Calculated properties

[SG4] Hf2TiNi (P4/mmm), (110) surface, 11.0 Å film: electronic density of states near the Fermi level (within about 0.2 eV) = 1.158 states/eV per atom
[HSE06] tetragonal Ti₃Ni₂ (P4/mmm, no. 123), (110) surface plane, 6.3 Å film (remark: doubtful): electronic density of states near the Fermi level (within about 0.2 eV) = 0.660 states/eV per atom
[r2SCAN] PdIn2 (Fm-3m): electronic density of states near the Fermi level (within about 0.2 eV) = 0.359 states/eV per atom, average Fermi velocity = 12.27 10⁵ m/s
[HSE12] Fe₄IrAl₅, film with its surfaces parallel to the (110) planes, about 8 Å thick, with Zn for the outermost Al: electronic density of states near the Fermi level (within about 0.2 eV) = 0.217 states/eV per atom, spin polarisation in the vicinity of the Fermi level = -1.16 %, maximum spin magnetic moment on a single atom = 3.149 μ_B
[r2SCAN] monoclinic Pd₂AsSe (P2₁/c, no. 14), (001) surface plane, 11.4 Å film: electronic density of states near the Fermi level (within about 0.2 eV) = 0.444 states/eV per atom
[TM] tetragonal Mg₂Ir₂Si (P4/mbm, no. 127), (100) surface plane, 6.1 Å film: electronic density of states near the Fermi level (within about 0.2 eV) = 0.570 states/eV per atom
[r2SCAN+D3(BJ)] monoclinic HfZrTa₂Se₈ (C2/m, no. 12), free-standing 2D crystal, 1 layer: electronic density of states near the Fermi level (within about 0.2 eV) = 0.365 states/eV per atom
[rVV10] tetragonal BaMg₂Ge₂ (I4/mmm, no. 139), (100) surface plane, 6.9 Å film: electronic density of states near the Fermi level (within about 0.2 eV) = 0.532 states/eV per atom
[r2SCAN+rVV10] rhombohedral MgAg₄Al₂ (R3̄m, no. 166): electronic density of states near the Fermi level (within about 0.2 eV) = 0.261 states/eV per atom
[r2SCAN+SOC] tetragonal Cu₈In (I4/mmm, no. 139): electronic density of states near the Fermi level (within about 0.2 eV) = 0.305 states/eV per atom
[r2SCAN] tetragonal AuAgIn (I4mm, no. 107), (110) surface plane, 12.6 Å film: electronic density of states near the Fermi level (within about 0.2 eV) = 0.312 states/eV per atom
[r2SCAN+rVV10] tetragonal Sc₅CoAg₄ (P4/mmm, no. 123), (110) surface plane, 9.2 Å film: electronic density of states near the Fermi level (within about 0.2 eV) = 0.846 states/eV per atom, spin polarisation in the vicinity of the Fermi level = -3.29 %, maximum spin magnetic moment on a single atom = 1.408 μ_B